GeSb2Se4, sheet, two layers, parallel, Se over Sb
functional: rev-vdW-DF2
remark: doubtful
workfunction: 4.71 eV